Simulation summary

YPt2B in P3212, Al substituting for Pt, 1 in 18; SOGGA11 (remark: doubtful); substitutional energy 1.92 eV
ordered Cd0.5Zn0.5S0.8Te0.2 in P1, Tl dopant on a Cd site (site 5 of 5), substituted fraction x = 1/10; DFT-r2SCAN; substitutional energy 1.75 eV
Ca2Cr2O5 in Cm, Mg dopant on a Cr site (4-fold site), substituted fraction x = 1/8; DFT-PBEsol (remark: not the ground state; doubtful: it relaxed to a cell whose proportions differ from the given one's by over 8%); substitutional energy -2.74 eV
Al5As4In2P3 in R3m, Si dopant on a P site (next to 4 Al), substituted fraction x = 1/9; r2SCAN+D3(BJ)-ATM; substitutional energy 2.67 eV
Ti2WMoC3 in P1, Ta substituting for Mo, 1 in 4; DFT-r2SCAN; substitutional energy -0.75 eV
P3Pd6Y2 in P31m, S dopant on a P site, substituted fraction x = 1/9; PET-OMat-S (machine-learned potential); substitutional energy 0.54 eV
NbNi2Al in P63/mmc, Zn substituting for Al, 1 in 8; DFT-r2SCAN; substitutional energy 0.91 eV
Ga3AlP3As in Pmm2, Se substituting for P (site 3 of 6), 1 in 12; DFT-PBEsol; substitutional energy 0.72 eV
PtS2Se2Ta in P3m1, Fe dopant on a Ta site, substituted fraction x = 1/4; DFT (LDA) (remark: doubtful: it includes the strain energy of another functional's geometry); substitutional energy 1.64 eV
Si2Ti in P3212, Sn dopant on a Si site, substituted fraction x = 1/18; DFT (LDA) (remark: doubtful: it includes the strain energy of another functional's geometry); substitutional energy 1.33 eV
NbSc2Si2 in P4/mbm, Hf dopant on a Nb site, substituted fraction x = 1/6; DFT-HSE06 (remark: doubtful: it includes the strain energy of another functional's geometry); substitutional energy -0.04 eV
ordered Ga0.8Al0.2P0.6As0.4 in R3m, Si dopant on a Ga site (site 1 of 4), substituted fraction x = 1/16; SevenNet-l3i5 (machine-learned potential); substitutional energy 0.65 eV